| Compound | Case | Functional | Remark | Total ionisation cross section σ_ion for 12 eV electrons [Å²] | Total ionisation cross section σ_ion for 15 eV electrons [Å²] | Total ionisation cross section σ_ion for 20 eV electrons [Å²] | Total ionisation cross section σ_ion for 30 eV electrons [Å²] | Total ionisation cross section σ_ion for 50 eV electrons [Å²] | Total ionisation cross section σ_ion for 70 eV electrons [Å²] |
|---|---|---|---|---|---|---|---|---|---|
| gaseous ScCl2Br | name: bromodichloroscandium | binary-encounter-Bethe (BEB) theory on Hartree-Fock orbitals with an ωB97M-V threshold | not checked against measurements; Hartree-Fock's electronic state may differ from DFT's | 0.149 | 1.86 | 5.39 | 9.51 | 12.5 | 13.0 |
| gaseous AlF3(py) | name: trifluoro(pyridine)aluminium | binary-encounter-Bethe (BEB) theory on Hartree-Fock orbitals with an ωB97M-V threshold | not checked against measurements | 0.114 | 0.717 | 2.94 | 7.78 | 12.8 | 14.6 |